When MnAl2TiO6 [R3] (+1% biaxial strain in the (0001) plane, other dimensions held) is calculated with hybrid DFT (HSE06) (remark: not the ground state), the mean distance to the nearest neighbour is 1.911 Å, the shortest distance from O to its first shell of neighbours is 1.863 Å and the longest distance from O to its first shell of neighbours is 2.332 Å.
When YCuF6 [R-3] is calculated with DFT-PBEsol, the energy of formation is -2.70 eV/atom.